Simulation summary

crystal; space group; method; remark; magnetic moment [μB per atom]
Hf2ZrVN4; P4mm; HISS; not the ground state; 0.31